Q: What does BEEF-vdW on rescaled rev-vdW-DF2 geometries give for one S atom filling a single Al vacancy in the top atomic layer of the Al-terminated (100) facet of RuAl (remark: the same calculation in rev-vdW-DF2 missed its lab check on pure metals)?
A: The energy to replace one aluminum atom with sulfur, using gaseous H2S minus H2 as the source and solid aluminum as the sink is 0.10 eV and the solute segregation energy (zero at the corresponding site 5.8 Å deep, negative where this site is more stable) is -1.60 eV.

Task: estimate the BEEF-vdW on rescaled rev-vdW-DF2 geometries result for B in place of one Si atom 1.6 Å below the Ni/Si-terminated NiSi(010) surface (axes b < a < c) (remark: the same calculation in rev-vdW-DF2 missed its lab check on pure metals).
Answer: substitutional incorporation energy (B source: gaseous BH3 minus 3/2 H2, Si sink: crystalline Si) 0.15 eV and solute segregation energy (zero at the corresponding site 5.0 Å deep, negative where this site is more stable) -0.16 eV

Q: What does r2SCAN+rVV10 on rescaled rev-vdW-DF2 geometries give for the Hf_Ta defect 1.2 Å beneath the Si-terminated (10-12) surface of TaSi2 (remark: the same calculation in rev-vdW-DF2 missed its lab check on pure metals)?
A: The formation energy of substitutional Hf on the Ta site (referenced to the elemental solids) is -0.33 eV and the solute segregation energy (zero at the corresponding site 4.2 Å deep, negative where this site is more stable) is -0.38 eV.

Task: estimate the BEEF-vdW on rescaled rev-vdW-DF2 geometries result for a single bromine atom substituted into the copper lattice 5.4 Å beneath the (100) face (remark: the same calculation in rev-vdW-DF2 missed its lab check on pure metals).
Answer: substitution energy ΔE_sub (Br source: HBr gas minus 0.5 H2, Cu sink: solid Cu) 2.16 eV

Task: estimate the RPBE on rescaled rev-vdW-DF2 geometries result for the Al-terminated Al3Ta(110) surface with one Al atom at 4.0 Å depth replaced by Hf (remark: the same calculation in rev-vdW-DF2 missed its lab check on pure metals).
Answer: formation energy of substitutional Hf on the Al site (referenced to the elemental solids) 0.66 eV

Task: estimate the rev-vdW-DF2 result for a single chlorine atom substituted into the molybdenum lattice 4.6 Å beneath the (100) face (remark: this method missed its lab check on pure metals).
Answer: substitution energy ΔE_sub (Cl source: HCl gas minus 0.5 H2, Mo sink: solid Mo) 3.95 eV

Task: estimate the RPBE on r2SCAN geometries result for amorphous W2N with one W atom replaced by Ge (site average) (remark: not checked against measurements; a learned potential made the glass).
Answer: site-substitution energy against elemental bulk Ge and W 0.11 eV

Task: estimate the r2SCAN+rVV10 on rescaled rev-vdW-DF2 geometries result for a single tungsten atom substituted into the ruthenium lattice 0.7 Å beneath the (10-10) face (remark: the same calculation in rev-vdW-DF2 missed its lab check on pure metals).
Answer: formation energy of substitutional W on the Ru site (referenced to the elemental solids) -0.44 eV and solute segregation energy (zero at the corresponding site 4.6 Å deep, negative where this site is more stable) -0.24 eV